{"formula": "MgZnO2", "case": "(010) film, about 11 Å thick ({10-10} on the underlying hexagonal axes), with Cd for the outermost Mg", "xc": "DFT-PBEsol", "ionization energy [eV]": 5.15}